With RPBE, we obtain for trigonal TaMoS2Te2 (#156) (+2.4% biaxial strain in (0001), no Poisson relaxation) a density of electronic states g(E) within roughly 0.2 eV on either side of the Fermi level of 0.543 states/eV per atom.